Simulation summary

MgYRh (Pnma, orthorhombic), substitutional zinc impurity at the magnesium site, 1 out of 8
functional: optB88-vdW
DOS within ~0.4 eV of EF: 0.519 states/eV per atom

MnNi2Al4 (R-3m, rhombohedral), neutral manganese monovacancy, supercell size: 28 atoms
functional: r2SCAN+rVV10
DOS within ~0.4 eV of EF: 0.318 states/eV per atom
spin polarization near the Fermi level: 2.18 %
net spin magnetisation per cell: 9.038 μ_B
max. atomic spin moment ms: 3.228 μ_B

CoNi6Sb (P4/mmm, tetragonal), neutral antisite nickel on the cobalt sublattice, supercell size: 32 atoms
functional: r²SCAN
DOS within ~0.4 eV of EF: 0.913 states/eV per atom
spin polarization near the Fermi level: -61.60 %
net spin magnetisation per cell: 17.83 μ_B
max. atomic spin moment ms: 2.122 μ_B

ScHfZr6 (P-6m2, hexagonal)
functional: r²SCAN
DOS within ~0.4 eV of EF: 0.853 states/eV per atom

La5Rh2In (Fmmm, orthorhombic)
functional: HSE
DOS within ~0.4 eV of EF: 0.873 states/eV per atom

Ta2Nb2Pt5 (Immm, orthorhombic)
functional: vdW-DF-cx
DOS within ~0.4 eV of EF: 0.912 states/eV per atom

Au2Cu13 (P-1), Cd substituting for Au, 1 in 4
functional: r2SCAN-L
DOS within ~0.4 eV of EF: 0.296 states/eV per atom

SrRh2Zn2 (I4/mmm, tetragonal)
functional: SOGGA11
DOS within ~0.4 eV of EF: 0.602 states/eV per atom

CaBi2RuO6 (R3, rhombohedral), substitutional cadmium impurity at the bismuth site (site 1 of 2), 1 out of 6
functional: AM05
DOS within ~0.4 eV of EF: 0.436 states/eV per atom
spin polarization near the Fermi level: -31.50 %
net spin magnetisation per cell: 4.706 μ_B
max. atomic spin moment ms: 1.612 μ_B

B2 IrAl (Pm-3m, cubic), substitutional platinum impurity at the aluminum site, 1 out of 16
functional: optB88-vdW
DOS within ~0.4 eV of EF: 0.270 states/eV per atom

MgRh4In3 (I4/mmm, tetragonal), neutral rhodium monovacancy, supercell size: 32 atoms
functional: EV93
DOS within ~0.4 eV of EF: 0.310 states/eV per atom

NbCoGe (Pnma, orthorhombic)
functional: DFT-LDA
DOS within ~0.4 eV of EF: 0.621 states/eV per atom

Pt4CoCuAl6 (I4/mmm, tetragonal)
functional: GGA-PBEsol
DOS within ~0.4 eV of EF: 0.358 states/eV per atom
maximum phonon frequency at Γ (simulation cell): 358.9 1/cm

TiTaMo2 (P4/mmm, tetragonal)
functional: r²SCAN
DOS within ~0.4 eV of EF: 1.179 states/eV per atom

VPtGa (Cmcm), Mo substituting for V, 1 in 8
functional: r²SCAN
DOS within ~0.4 eV of EF: 0.615 states/eV per atom
net spin magnetisation per cell: 0.061 μ_B
max. atomic spin moment ms: 2.204 μ_B
spin polarization near the Fermi level: 1.02 %

In3Al5P6Sb2 (Cm, monoclinic)
functional: WC
DOS within ~0.4 eV of EF: 0.090 states/eV per atom

IrNi3Se8, free-standing 2D crystal
functional: HISS
DOS within ~0.4 eV of EF: 0.311 states/eV per atom

SrVO3 (R-3m, rhombohedral)
functional: GGA-PBEsol
DOS within ~0.4 eV of EF: 0.334 states/eV per atom

Zr6NiGa2 (P-62m, hexagonal), neutral gallium interstitial, supercell size: 27 atoms
functional: r2SCAN+rVV10
DOS within ~0.4 eV of EF: 0.881 states/eV per atom

1T-hafnium ditelluride (P-3m1, trigonal)
functional: HSE12s
DOS within ~0.4 eV of EF: 0.128 states/eV per atom

Sr2NiCuP2 (P-6m2)
functional: r²SCAN
DOS within ~0.4 eV of EF: 0.401 states/eV per atom

WC-type niobium mononitride, substitutional scandium impurity at the niobium site, 1 out of 18
functional: OFR2
DOS within ~0.4 eV of EF: 0.286 states/eV per atom

C49 hafnium disilicide, substitutional lead impurity at the silicon site (next to 4 Hf and 4 Si), x_Pb = 25%
functional: SCAN
DOS within ~0.4 eV of EF: 0.280 states/eV per atom

La2MnPt3As4 (P-4m2, tetragonal), neutral antisite platinum on the arsenic sublattice (site 3 of 3), supercell size: 30 atoms
functional: GGA-PBEsol
remark: not the ground state
DOS within ~0.4 eV of EF: 0.502 states/eV per atom
spin polarization near the Fermi level: -14.71 %
net spin magnetisation per cell: 10.68 μ_B
max. atomic spin moment ms: 3.399 μ_B